Computed values

RPBE predicts that a sheet of SnGeBi4Te8 (remark: doubtful) has an ionization potential of 5.10 eV.
HSE06 gives a free-standing 2D crystal of GeSnS2Se2 (on the lattice of ZrSnS2Se2) an ionization potential of 6.68 eV.
r2SCAN+SOC gives a free-standing 2D crystal of LaTe2I2 an ionization potential of 5.90 eV.
r2SCAN predicts that a free-standing 2D crystal of AsSbSeTe2 has an ionization potential of 5.06 eV.
PBEsol predicts that a sheet of SnSO4 has an ionization potential of 8.05 eV.
PW91 gives a free-standing 2D crystal of platinum dioxide (-0.8% biaxial strain in its plane) an ionization potential of 7.24 eV.
PBEsol+U predicts that a free-standing 2D crystal of vanadium disulfide (+3% biaxial strain in its plane) has an ionization potential of 6.70 eV.
HSE06@PBE predicts that a sheet of HgSbSeS2 (+0.8% biaxial strain in its plane) has an ionization potential of 6.44 eV.